First-principles data

[DFT-r2SCAN] SiO2 on Si0.75Ge0.25(110) strained to Si, Si dangling bond (backed by three Si, a centre of the Pb family) near the interface, 0.7 Å into the Si0.75Ge0.25 from interface 2, total charge 0, reaction: Si-H + H2O → Si-OH + H2 (remark: one path at one site in one model; the bonds that change differ from those named; not checked against measurements): saddle-point energy measured from the neutral passivated site and a gas-phase H2O molecule at infinite separation = 1.72 eV